Computed values

Within r2SCAN+U, NaV(HAsO4)(AsO4) (space group Pc) is found to have a cell volume per atom of 12 Å^3/atom. Within HSE, copper tungsten oxide (Cu4W5O17) (space group P-1) is found to have a cell volume per atom of 13 Å^3/atom.